DFT results

We ran PET-MAD-S 1.6 (machine-learned potential) on CaAg2GeS4 [I-42m] (-1.5% uniaxial strain along [001]) and found that its cell volume per atom is 22 Å3/atom. When Zr2CoNiSi2 [C2/m] is calculated with PBEsol, the Debye temperature ΘD from the average sound velocity is 542.5 K. When ZnP2 [Pna21] (at 5 GPa) is calculated with r2SCAN, the average electron effective mass is 0.46 mₑ. We ran B3PW91 on Cs2KYBr6 [Fm-3m] (+3.6% biaxial strain in the (001) plane) and found that its theoretical bandgap is 5.8 eV. We ran r2SCAN on Ba3SrCo2O9 [P-3m1] and found that its ΔHf is -2.0 eV atom⁻¹. We ran PBEsol on ordered Cd0.5Zn0.5S0.75Se0.25 [P3m1] and found that its ΔHf is -0.7 eV atom⁻¹. We ran HSE06 on ordered SrHf0.5Ti0.5O3 [P4/mmm] and found that its cell volume per atom is 13 Å3/atom. We ran vdW-DF-cx on PdPtB [Cm] and found that its near-Fermi-level density of states (DOS, window half-width ≈ 0.4 eV) is 0.270 states/eV per atom. We ran LDA on Ir4Zn3In3 [P2/m] (on the lattice of Ir4In3Pb3) and found that its near-Fermi-level density of states (DOS, window half-width ≈ 0.2 eV) is 0.522 states/eV per atom. We ran LDA on PdCoNi2B4 [Pm] and found that its theoretical bandgap is 0.0 eV. We ran PBEsol on ordered In0.75Al0.25P0.75Sb0.25 [Pm] and found that its ΔHf is -0.2 eV atom⁻¹. When Ge2OF2 [P42/nmc] is calculated with PBEsol, the cell volume per atom is 15 Å3/atom.